At the r2SCAN+rVV10 level, C2H6/Si(100)-(2×1)-H (one H bonded to each dimer atom) (adsorbed without dissociation, 0.85/nm²) shows a deformation energy of the surface of 0.00 eV, an adsorbate preparation energy of 0.00 eV, an interaction energy between the distorted adsorbate and distorted surface of -0.18 eV and a dispersion component of the adsorption energy from the nonlocal correlation functional of -0.14 eV. At the r2SCAN+rVV10 level, COS adsorbed on β-Si3N4(0001) with 6.0 NH2 and 6.0 NH per nm² (coverage 0.67 per nm², intact) shows a deformation energy of the surface of 0.01 eV, an adsorbate preparation energy of 0.00 eV, an interaction energy between the distorted adsorbate and distorted surface of -0.28 eV, a dispersion component of the adsorption energy from the nonlocal correlation functional of -0.17 eV, a ZPE change on adsorption of 0.01 eV and a top harmonic vibrational wavenumber of the adsorbate of 2096 cm⁻¹. According to r2SCAN+rVV10, aniline adsorbed on amorphous SiO2 with 4.1 F per nm² (coverage 0.69 per nm², intact) (remark: one small patch, and a learned potential made the glass; the surface is metastable, as it has a lower form) has a deformation energy of the surface of 0.03 eV, an adsorbate preparation energy of 0.01 eV, an interaction energy between the distorted adsorbate and distorted surface of -0.74 eV and a dispersion component of the adsorption energy from the nonlocal correlation functional of -0.49 eV. According to r2SCAN+rVV10, the CH3 adsorption complex on OH-covered amorphous HfO2, with 6.7 OH groups/nm² (adsorbed without dissociation, 0.84/nm²) (remark: one small patch, and a learned potential made the glass) has a deformation energy of the surface of 0.01 eV, an adsorbate preparation energy of 0.00 eV, an interaction energy between the distorted adsorbate and distorted surface of -0.23 eV, a dispersion component of the adsorption energy from the nonlocal correlation functional of -0.10 eV, a ZPE change on adsorption of 0.05 eV and a top harmonic vibrational wavenumber of the adsorbate of 3277 cm⁻¹. At the r2SCAN+rVV10 level, iPrOH adsorbed on hydroxylated α-Al2O3(0001), with 15.3 bridging OH per nm² (adsorbed without dissociation, 0.73/nm²) shows a deformation energy of the surface of 0.08 eV, an adsorbate preparation energy of 0.04 eV, an interaction energy between the distorted adsorbate and distorted surface of -0.94 eV and a dispersion component of the adsorption energy from the nonlocal correlation functional of -0.25 eV.